Computed values

Within DFT (r2SCAN), monoclinic Co6B (P21/m, monoclinic) (remark: the magnetic order is undecided) is found to have a largest local moment of 2.07 Bohr magnetons, a magnetization of 1.63 T, an unsigned degree of spin polarisation at EF of 66 % and a lowest energy among non-FM spin configurations, referenced to FM of 0.0 meV per magnetic atom.

Within DFT (r2SCAN), monoclinic Mg2MnNi2Ga (C2, monoclinic) is found to have a largest local moment of 3.46 Bohr magnetons, a magnetization of 0.00 T, an unsigned degree of spin polarisation at EF of 0.00 % and a lowest energy among non-FM spin configurations, referenced to FM of -32 meV per magnetic atom.

Ca6La2NiMn3Ge4O24 (R-3) was studied in DFT (r2SCAN), where its largest local moment equals 2.47 Bohr magnetons, its magnetization equals 0.30 T and its lowest energy among non-FM spin configurations, referenced to FM equals 5 meV per magnetic atom.

Within DFT (r2SCAN), trigonal Sr4ScO5 (P-3m1, trigonal) (remark: the magnetic order is undecided) is found to have a largest local moment of 0.16 Bohr magnetons, a magnetization of 0.00 T, an unsigned degree of spin polarisation at EF of 0.00 % and a lowest energy among non-FM spin configurations, referenced to FM of -2 meV per magnetic atom.

Within r2SCAN+U, monoclinic CuNi2CrO6 (P21/m, monoclinic) is found to have a largest local moment of 1.64 Bohr magnetons, a magnetization of 0.11 T, an unsigned degree of spin polarisation at EF of 100 % and a lowest energy among non-FM spin configurations, referenced to FM of -37 meV per magnetic atom.

Hf4Nb2Fe7 (R-3m) was studied in DFT (r2SCAN), where its largest local moment equals 2.55 Bohr magnetons, its magnetization equals 0.72 T, its unsigned degree of spin polarisation at EF equals 4 % and its lowest energy among non-FM spin configurations, referenced to FM equals 12 meV per magnetic atom.

Within r2SCAN+rVV10, trigonal ScMg3TiSb4 (P3m1, trigonal) is found to have a largest local moment of 0.32 Bohr magnetons, a magnetization of 0.00 T and an unsigned degree of spin polarisation at EF of 4 %.

Within r2SCAN+U, YPtCrO5 (P-1) (remark: the magnetic order is undecided) is found to have a largest local moment of 2.35 Bohr magnetons, a magnetization of 0.10 T and a lowest energy among non-FM spin configurations, referenced to FM of -24 meV per magnetic atom.

triclinic Hf2VN4 (P-1, triclinic) was studied in DFT (r2SCAN) (remark: the magnetic order is undecided), where its largest local moment equals 0.68 Bohr magnetons, its magnetization equals 0.00 T, its unsigned degree of spin polarisation at EF equals 0.00 % and its lowest energy among non-FM spin configurations, referenced to FM equals -3 meV per magnetic atom.

Within r2SCAN+rVV10, LaBiPdS5 (Pmmn) is found to have a largest local moment of 0.72 Bohr magnetons, a magnetization of 0.00 T and a lowest energy among non-FM spin configurations, referenced to FM of -20 meV per magnetic atom.

Co5Ge (P21/m) was studied in DFT (r2SCAN), where its largest local moment equals 1.95 Bohr magnetons, its magnetization equals 1.48 T, its unsigned degree of spin polarisation at EF equals 61 % and its lowest energy among non-FM spin configurations, referenced to FM equals 84 meV per magnetic atom.

Within DFT (r2SCAN), orthorhombic TaFeAl2 (Cmcm, orthorhombic) is found to have a largest local moment of 2.12 Bohr magnetons, a magnetization of 0.00 T, an unsigned degree of spin polarisation at EF of 0.00 % and a lowest energy among non-FM spin configurations, referenced to FM of -160 meV per magnetic atom.